1. CuAsTe (space group No. 62): r²SCAN shear modulus of elasticity 23 GPa, tensile modulus 62 GPa
2. AgHgS (space group C2/m): a fit to the RPA's screening (on r2SCAN's bands) screening parameter μ 1.25 Å⁻¹
3. (101̄) Mg₃WO₆ surface (space group No. 14): r²SCAN surface energy 1.14 J m-2
4. SnGeTe2 (space group Pm), interstitial H: a hydrogen-like model (on r2SCAN+rVV10's band mass) (remark: a hydrogen-like estimate) deepest defect level measured from the nearest band edge 0.00 eV, acceptor level position above Ev 0.00 eV
5. Lu₃Cu₄Sn₄ (space group No. 71): r²SCAN magnetic moment per atom 0.00 μ_B/atom
6. Ca2Pt2In (space group C2/c): r2SCAN+rVV10 magnetic moment per atom 0.00 μ_B/atom
7. monoclinic HfO2 (space group P21/c), interstitial S: r2SCAN, against HSE06's band edges depth of the donor charge transition level from the CBM 2.86 eV, acceptor level position above Ev 3.19 eV, deepest defect level measured from the nearest band edge 2.82 eV
8. La₂NiRh₂ (space group No. 64): r²SCAN theoretical VBM–CBM gap 0.00 eV
9. AlTi₂V₂N₃ (space group No. 194): a calculation of the electrons' pair interaction (RPA screening on LDA's bands, with Morel-Anderson retardation) Coulomb pseudopotential μ* for a phonon energy of 25 meV 0.13
10. Zr₃P (space group No. 86): r²SCAN mean atomic volume 19.7 Å3/atom
11. Ga₄SbAs₃ (space group No. 215): derived from HSE06, and from the study of doping limits (r2SCAN+rVV10, against HSE06's band edges) Fermi energy range ΔEF between the two doping limits 2.20 eV
12. Ba3Ag4Cd4 (space group Immm): r²SCAN mean atomic volume 28.1 Å3/atom